Simulation summary

## monoclinic Ga3Al3In2Te4S4 [Cm]
rVV10 results
alloy formation enthalpy from the P3m1 parent compounds InGa3Te2S2 and InAl3Te2S2: -14.96 meV/atom